* Tc₂ThSi₂ (I4/mmm): linear response in r2SCAN e-ph coupling parameter λ from the r²SCAN meta-GGA 0.79